We ran GGA-PBEsol on Sr2HfTiO6 [Pmm2] (remark: without LO-TO splitting) and found that its ω$_{max}$(Γ) is 781 cm-1.
We ran MACE-MPA-0 (machine-learned potential) on ScSi2TaO8 [I-4] and found that its C44 is 65.94 GPa, its Poisson's ratio ν$_H$ in the Hill approximation is 0.308, its longitudinal sound speed in the polycrystalline material is 7.607 km/s, its transverse wave speed c$_T$ in a polycrystalline solid is 4.005 km/s and its elastic-constant Debye temperature T$_D$ is 624.4 K.
When ScGa$_2$AlO$_6$ [R3] is calculated with GGA-PBEsol, the harmonic mean of the directional hole effective masses is 2.088 mₑ, the G$_{Hill}$ is 95.39 GPa, the E$_{VRH}$ is 248.4 GPa, the C11 is 374.4 GPa and the C12 is 176.0 GPa.
When PdNiSi$_2$ [Pmm2] (under uniaxial strain of -1.5% in the [001] direction) is calculated with GGA-PBEsol, the V/N is 12.6 Å^3/atom.